DFT results

compound  case  method  remark  result
zero-bias MIM junction of FE Hf0.5Zr0.5O2(001) (Pca2_1) with Mo(110) on both sides  8 cation planes thick, ordered alloy, bcc Mo strained to fit the film, abrupt single-domain model, polarization counted from cubic fluorite, with Pt in place of the metal of the electrode's first plane at its top interface, polarized toward the top interface, planes counted from the interface that the polarization points away from  r²SCAN+rVV10  not checked against measurements; an electrode reconstructed  LDOS at EF (cation plane 7) 0.0044 per eV per cation; LDOS at EF (cation plane 8) 0.098 per eV per cation
shorted metal/ferroelectric/metal capacitor with a tetragonal PbTiO3 (001) film (space group P4mm) between a SrO-ended SrRuO3(001) bottom contact and a Pd(001) top contact  17 cation planes thick, ending in TiO2, cubic perovskite SrRuO3 and fcc Pd strained to fit the film, abrupt single-domain model, polarized toward the top interface, planes counted from the interface that the polarization points away from  r²SCAN+rVV10  not checked against measurements  LDOS at EF (cation plane 7) 7.9e-07 per eV per cation; LDOS at EF (cation plane 8) 2.2e-07 per eV per cation; LDOS at EF (cation plane 9) 2.7e-06 per eV per cation; LDOS at EF (cation plane 10) 1.5e-06 per eV per cation; LDOS at EF (cation plane 11) 5.2e-05 per eV per cation; LDOS at EF (cation plane 12) 2.9e-05 per eV per cation
(0001)-oriented wurtzite Al0.67Sc0.33N sandwiched between bottom Pt(111) and top Au(111) in short circuit  8 cation planes thick, ordered alloy with zigzag chains of the rarer cation, fcc Pt and fcc Au strained to fit the film, abrupt single-domain model, polarized away from the top interface, planes counted from the interface that the polarization points away from  r²SCAN+rVV10  not checked against measurements  LDOS at EF (cation plane 7) 0.013 per eV per cation; LDOS at EF (cation plane 8) 0.022 per eV per cation
short-circuited RuO2(100)/Hf0.5Zr0.5O2(001)/RuO2(100) capacitor with a polar Pca2_1 film and O-terminated electrodes  8 cation planes thick, ordered alloy, rutile RuO2 strained to fit the film, abrupt single-domain model, polarization counted from cubic fluorite, with 1/2 O removed for each outermost cation at its top interface, polarized away from the top interface, planes counted from the interface that the polarization points away from  r²SCAN+rVV10  not checked against measurements  LDOS at EF (cation plane 7) 0.0023 per eV per cation; LDOS at EF (cation plane 8) 0.045 per eV per cation
a shorted capacitor of wurtzite AlN (0001) between Ru(0001) electrodes  8 cation planes thick, hcp Ru strained to fit the film, abrupt single-domain model, with 2/3 N added for each outermost cation at its top interface, polarized away from the top interface, planes counted from the interface that the polarization points away from  r²SCAN+rVV10  not checked against measurements  LDOS at EF (cation plane 7) 0.0046 per eV per cation; LDOS at EF (cation plane 8) 0.013 per eV per cation
short-circuited V/PbZr0.5Ti0.5O3/V heterostructure (tetragonal P4mm film, all layers (001)-oriented)  17 cation planes thick, ending in (Zr,Ti)O2, ordered alloy, bcc V strained to fit the film, abrupt single-domain model, planes counted from the interface that the polarization points away from  r²SCAN+rVV10  not checked against measurements; the electrode is strained by up to 5.3%  LDOS at EF (cation plane 7) 0.052 per eV per cation; LDOS at EF (cation plane 8) 0.0022 per eV per cation; LDOS at EF (cation plane 9) 0.076 per eV per cation; LDOS at EF (cation plane 10) 0.0037 per eV per cation; LDOS at EF (cation plane 11) 0.12 per eV per cation; LDOS at EF (cation plane 12) 0.0066 per eV per cation
short-circuited TiN(111)/HfO2(001)/TiN(111) capacitor with a polar Pca2_1 film and Ti-terminated electrodes  8 cation planes thick, rock-salt TiN strained to fit the film, abrupt single-domain model, polarization counted from cubic fluorite, polarized from bottom to top, with one O moved from the film's outermost layer into the electrode at the bottom interface, one per 79 Å², neutral cell, planes counted from the interface that the polarization points away from  r²SCAN+rVV10  not checked against measurements; an electrode reconstructed; the defect may be spread over several sites  LDOS at EF (cation plane 7) 0.019 per eV per cation; LDOS at EF (cation plane 8) 0.30 per eV per cation
short-circuited RuO2(100)/HfO2(001)/RuO2(100) capacitor with a polar Pca2_1 film and O-terminated electrodes  8 cation planes thick, rutile RuO2 strained to fit the film, abrupt single-domain model, polarization counted from cubic fluorite, polarized from bottom to top, with one O moved from the film's outermost layer into the electrode at the top interface, one per 79 Å², neutral cell, planes counted from the interface that the polarization points away from  r²SCAN+rVV10  not checked against measurements; an electrode reconstructed  LDOS at EF (cation plane 7) 0.0020 per eV per cation; LDOS at EF (cation plane 8) 0.043 per eV per cation
short-circuited TaN(111)/wz-Al0.86Sc0.14N(0001)/TaN(111) heterostructure with each electrode terminated by its Ta plane  8 cation planes thick, ordered alloy with zigzag chains of the rarer cation, rock-salt TaN strained to fit the film, abrupt single-domain model, planes counted from the interface that the polarization points away from  r²SCAN+rVV10  not checked against measurements; an electrode reconstructed  LDOS at EF (cation plane 7) 0.0015 per eV per cation; LDOS at EF (cation plane 8) 0.010 per eV per cation
wurtzite Al0.67Sc0.33N(0001) film sandwiched between two Mo(110) electrodes under short-circuit boundary conditions  8 cation planes thick, ordered alloy with zigzag chains of the rarer cation, bcc Mo strained to fit the film, single domain, with Mg in place of all the outermost cations at its top interface, polarized away from the top interface, planes counted from the interface that the polarization points away from  r²SCAN+rVV10  not checked against measurements  LDOS at EF (cation plane 7) 0.0099 per eV per cation; LDOS at EF (cation plane 8) 0.053 per eV per cation
shorted metal/Al0.67Sc0.33N/metal structure ((0001)-oriented wurtzite film, Ru(0001) electrodes)  8 cation planes thick, ordered alloy with zigzag chains of the rarer cation, hcp Ru strained to fit the film, abrupt single-domain model, with 2/3 N added for each outermost cation at its top interface, polarized away from the top interface, planes counted from the interface that the polarization points away from  r²SCAN+rVV10  not checked against measurements  LDOS at EF (cation plane 7) 0.014 per eV per cation; LDOS at EF (cation plane 8) 0.052 per eV per cation
wurtzite ZnO(0001) film sandwiched between two Ta(110) electrodes under short-circuit boundary conditions  8 cation planes thick, bcc Ta strained to fit the film, single domain, planes counted from the interface that the polarization points away from  r²SCAN+rVV10  not checked against measurements; an electrode reconstructed; an interface reacted  LDOS at EF (cation plane 7) 0.042 per eV per cation; LDOS at EF (cation plane 8) 0.12 per eV per cation